Ge5Si5C2 (space group P1), neutral germanium vacancy (site 2 of 5), 48-atom cell, chemical potentials of the pure elements; PET-OMAD-S (machine-learned potential); E_f: 1.09 eV
AgLiC2 (space group P-6m2), (11-20)-oriented surface, slab thickness = 7.5 Å; r2SCAN; calculated minimum vertical band gap: 1.516 eV